Crystal & Symmetry & Case & experiment & Method & Remark & Computed smallest direct gap [eV] \\
\hline
C4H10Cl2N10Zn & No. 15 & +2.4% biaxial strain in the (001) plane & - & MS1 & - & 4.808 \\
C10H4Bi2S2 & No. 14 & -1% biaxial strain in the (001) plane & - & HSE06+D3(BJ) & doubtful & 0.766 \\
ordered PbZnSe0.5Te1.5 & No. 115 & at 3 GPa & - & r²SCANh & doubtful: the step to a band edge, which was taken from another method's bands, may not hold here & 1.400 \\
Mg4ZnCdO6 & C2 & +1% uniaxial strain along [010] & - & HSE12 & - & 4.491 \\
PSF3 & No. 31 & - & - & r²SCAN+D3(BJ) & - & 5.313 \\
Sb2Se2Te & No. 166 & - & - & HSE06+D3 & - & 0.883 \\
HfAl2F8 & No. 12 & -2% biaxial strain in the (010) plane & - & DD-PBE0 & - & 5.826 \\
Al2SiO5 & Pnnm & +5.4% shear strain between [100] and [001] & unstrained Al2SiO5 (andalusite, Pnnm): band gap = 9.2 eV (300 K, normal-incidence specular reflectance) & r²SCAN0 & - & 7.901 \\